At the r2SCAN+rVV10 level, TlCuOsCl6 in C2 shows a mean Bader basin volume (Tl) of 32.6 Å³, a mean Bader basin volume (Cu) of 11.3 Å³, a mean Bader basin volume (Os) of 14.2 Å³ and a mean Bader basin volume (Cl) of 28.0 Å³.
At the r2SCAN meta-GGA level, CaPdPt2Si2 in P-3m1 shows a mean Bader basin volume (Ca) of 13.6 Å³, a mean Bader basin volume (Pd) of 15.0 Å³, a mean Bader basin volume (Pt) of 25.2 Å³ and a mean Bader basin volume (Si) of 12.8 Å³.
According to r2SCAN meta-GGA, LaHfNi2Si2 in P-3m1 has a mean Bader basin volume (La) of 22.8 Å³, a mean Bader basin volume (Hf) of 12.7 Å³, a mean Bader basin volume (Ni) of 15.6 Å³ and a mean Bader basin volume (Si) of 19.4 Å³.
According to r2SCAN+U, RbInTiF6 in Cm has a mean Bader basin volume (Rb) of 24.9 Å³, a mean Bader basin volume (In) of 27.3 Å³, a mean Bader basin volume (Ti) of 6.5 Å³ and a mean Bader basin volume (F) of 15.1 Å³.
According to r2SCAN meta-GGA, Sc10Ga3Te3 in P-62m has a mean Bader basin volume (Sc) of 14.3 Å³, a mean Bader basin volume (Ga) of 32.9 Å³ and a mean Bader basin volume (Te) of 35.0 Å³.
At the r2SCAN+rVV10 level, CsAg2BrCl2 in P2_1/m shows a mean Bader basin volume (Cs) of 37.8 Å³, a mean Bader basin volume (Ag) of 20.3 Å³, a mean Bader basin volume (Br) of 32.6 Å³ and a mean Bader basin volume (Cl) of 30.9 Å³.
According to r2SCAN meta-GGA, TmCuIn in P-62m has a mean Bader basin volume (Tm) of 16.5 Å³, a mean Bader basin volume (Cu) of 19.8 Å³ and a mean Bader basin volume (In) of 23.9 Å³.
At the r2SCAN meta-GGA level, CaNiAs2 in P4/nmm shows a mean Bader basin volume (Ca) of 13.4 Å³, a mean Bader basin volume (Ni) of 13.0 Å³ and a mean Bader basin volume (As) of 25.1 Å³.
According to r2SCAN meta-GGA, Cd2RhF8 in C2/m has a mean Bader basin volume (Cd) of 13.5 Å³, a mean Bader basin volume (Rh) of 10.4 Å³ and a mean Bader basin volume (F) of 13.2 Å³.
According to r2SCAN+rVV10, Ba3NbP4 in Pnma has a mean Bader basin volume (Ba) of 27.9 Å³, a mean Bader basin volume (Nb) of 17.1 Å³ and a mean Bader basin volume (P) of 32.4 Å³.
At the r2SCAN meta-GGA level, La2PdAl in R3m shows a mean Bader basin volume (La) of 26.3 Å³, a mean Bader basin volume (Pd) of 29.6 Å³ and a mean Bader basin volume (Al) of 19.2 Å³.
According to r2SCAN meta-GGA, FeB2 in P6_3/mmc has a mean Bader basin volume (Fe) of 9.1 Å³ and a mean Bader basin volume (B) of 6.8 Å³.